Computed values

With r²SCAN, we obtain for an H atom (neighbours Ga at 1.58 Å (which has 3 O); nearest O at 2.77 and 2.84 Å) at an O vacancy holding one H (charge +1; as H on metal; the missing O was bonded to 1 In, 1 Ga and 1 Zn; nearest metals Ga at 1.5 Å, Zn at 2.4 Å, In at 3.3 Å, Zn at 3.4 Å and Zn at 3.4 Å) in low-density amorphous InGaZnO$_{4}$ (5.24 g/cm³) (remark: such values missed their lab check, which had only other elements; a learned potential made the glass) a quadrupolar coupling C_Q(²H) of 0.068 MHz and a quadrupolar asymmetry parameter η$_{Q}$ of 0.11.
Calculations on an H atom (of a hydroxyl; nearest O at 1.035 and 1.46 Å; its O has Ga at 1.83 Å (which has 4 O), Zn at 2.00 Å (4 O)) at interstitial H (charge +1; as a hydroxyl; nearest metals Ga at 2.3 Å, Zn at 2.3 Å, Ga at 2.4 Å, Ga at 2.6 Å and Zn at 2.8 Å) in amorphous Ga-Zn oxide (Ga:Zn = 1:1) with LAK on r2SCAN geometries (remark: such values missed their lab check, which had only other elements; a learned potential made the glass) yield a quadrupolar coupling C_Q(²H) of 0.116 MHz and a quadrupolar asymmetry parameter η$_{Q}$ of 0.10.